Simulation summary

Task: estimate the r2SCAN+rVV10 with HSE06 band edges result for MoTe2 on HfSeS.
Answer: ΔEc (MoTe2 relative to HfSeS) 0.936 eV

Task: estimate the r2SCAN+rVV10 result for a film of fcc Au(100) on cubic BaZrO3(100) (remark: this method failed a lab check: work of separation).
Answer: W_sep 1.19 J/m^2

Task: estimate the r2SCAN+rVV10 result for a film of fcc Pt(111) on hexagonal Ru7B3(0001).
Answer: W_sep 4.65 J/m^2, shortest interatomic distance across the interface 2.55 angstrom and CPD 1.12 eV

Q: What does r2SCAN+rVV10 with HSE06 band edges give for the fcc Au(110)/tetragonal BaSe3(100) interface, coincidence cell 3 (remark: this method failed a lab check: a barrier's change between two metals on one substrate)?
A: The Schottky barrier Φn is 0.499 eV and the Schottky barrier Φp is 1.36 eV.

Q: What does r2SCAN+rVV10 give for a film of C15 YNi2(100) on rhombohedral CaCN2(01-12) (remark: this method failed a lab check: work of separation)?
A: The W_sep is 0.965 J/m^2.

Q: What does r2SCAN+rVV10 give for a film of cubic Li2Se(110) on cubic BaSnO3(110)?
A: The W_sep is 1.33 J/m^2, the shortest interatomic distance across the interface is 1.94 angstrom and the potential step due to the interface dipole is 0.736 eV.

Task: estimate the HSE06 with r2SCAN's spin-orbit shift result for 1L-Ca(OH)2/1L-GeS.
Answer: calculated band gap of GeS 2.38 eV and calculated band gap of Ca(OH)2 5.13 eV

Task: estimate the r2SCAN+rVV10 result for a film of MAX-phase Zr2InN(0001) on α-Li3N(11-20) (remark: this method failed a lab check: work of separation).
Answer: W_sep 2.85 J/m^2